- ordered Sc$_{0.8}$In$_{0.2}$N (Immm, no. 71), (010) surface, 6.8 Å film: r2SCAN ⟨d$_{NN}$⟩ 2.221 Å, height difference between the highest and lowest nuclei in the film 4.602 Å, shortest interatomic distance d$_{min}$ 2.184 Å
- α-Ta: r2SCAN density of electronic states g(E) within roughly 0.4 eV on either side of the Fermi level 1.239 states/eV per atom
- ordered Ta$_{0.75}$Nb$_{0.25}$N (Pmm2, no. 25), zirconium dopant on a tantalum site (ZrTa) (site 2 of 3), 1 in 12: PBE (remark: doubtful) density of electronic states g(E) within roughly 0.4 eV on either side of the Fermi level 0.163 states/eV per atom
- GaTe, antimony dopant on a tellurium site (SbTe) in a sheet, 1 in 18: r2SCAN (remark: doubtful) M$_{tot}$ per cell 1 μ_B
- Hf$_3$CN$_2$ (Immm, no. 71): LDA (remark: doubtful: it includes the strain energy of another functional's geometry) ΔE$_{mix}$ vs. Fm-3m HfN and Fm-3m HfC -52.53 meV atom⁻¹
- Sc$_2$AlInO$_6$ (Cm, no. 8): PBE (remark: doubtful: the cell and its end members may not have kept one structure) ΔE$_{mix}$ vs. C2/m ScAlO$_3$ and C2/m ScInO$_3$ 49.21 meV atom⁻¹
- beta-tin-type InSb (I-4m2), (100) surface, 17.9 Å film: revPBE (remark: doubtful: it includes the strain energy of another functional's geometry) γ$_{surf}$ 0.23 J m⁻²
- TiMoCoAl$_5$ (P4/mmm, no. 123): PBE unit cell dimension a 3.746 Å, unit-cell edge length c 8.384 Å
- NaCl-type NaI, (110) surface, 6.8 Å film: PBE (remark: doubtful: it includes the strain energy of another functional's geometry) γ$_{surf}$ 0.20 J m⁻²
- ordered AlP$_{0.25}$As$_{0.75}$ (Pm, no. 6): revPBE harmonic average of the effective mass of holes over crystal directions 0.325 mₑ
- ordered Cd$_{0.5}$Zn$_{0.5}$Te (P3m1, no. 156), (11-20) surface, 6.6 Å film: r2SCAN+D3(BJ) (remark: doubtful: it includes the strain energy of another functional's geometry) γ$_{surf}$ 0.36 J m⁻²
- quartz (SiO$_2$) (P3$_2$21, no. 154), (0001) surface, 5.5 Å film: PW91 conduction band minimum below the vacuum level 4.77 eV; vs measured: SiO2 (phase not stated): electron affinity 0.9 eV
- ordered Li$_2$Se$_{0.25}$S$_{0.75}$ (Pm-3m, no. 221): PBE static dielectric constant 8.0
- HfZrN2 (P-6m2), neutral Hf vacancy, 36-atom cell, from the pure elements: r2SCAN formation energy E$_f$ 3.90 eV
- TaGe$_2$ (P6$_2$22, no. 180), zinc dopant on a germanium site (ZnGe), 16.7% Zn: AM05 density of electronic states g(E) within roughly 0.4 eV on either side of the Fermi level 0.300 states/eV per atom
- ordered Mg$_{0.5}$Zn$_{0.5}$Ag$_3$ (P4/mmm, no. 123), cadmium dopant on a magnesium site (CdMg), 1 in 4: r2SCAN density of electronic states g(E) within roughly 0.4 eV on either side of the Fermi level 0.269 states/eV per atom
- ordered Ga$_{0.75}$Al$_{0.25}$N (Cm, no. 8), neutral gallium vacancy (VGa) (site 3 of 6), 32-atom cell: PBE average displacement of first-nearest-neighbor atoms away from the defect site 0.199 Å, largest displacement of a host atom 0.216 Å
- ordered CdS$_{0.5}$Se$_{0.5}$ (P3m1, no. 156), neutral selenium interstitial ($\mathrm{Se_{i}}$), 36-atom cell: PBE calculated largest spacing between adjacent energy levels near the Fermi level 0.446 eV, calculated occupied-unoccupied gap 0.446 eV
- NbVC (P3m1, no. 156), (11-20) surface, 6.1 Å film: PET-OMat-S (machine-learned potential) γ$_{surf}$ 2.94 J m⁻²
- ordered NbAs$_{0.5}$P$_{0.5}$ (Imm2, no. 44), (010) surface, 3.4 Å film: PBEsol ⟨d$_{NN}$⟩ 2.429 Å, height difference between the highest and lowest nuclei in the film 4.779 Å, shortest interatomic distance d$_{min}$ 2.394 Å
- orthorhombic GeS, two-dimensional crystal, 2 layers: LDA cleavage energy E$_{cl}$ 0.59 J m⁻²
- ZnSiPAs (R3m), (11-20) surface, 5.8 Å film: PBEsol IP 5.02 eV
- Zn6AlGa3O12 (Pm): PBE mean atomic volume 11.4 Å3/atom
- InAl2N3 (Cm): PBE mean interatomic distance between aluminum and its 4 nearest neighbouring atoms 1.926 Å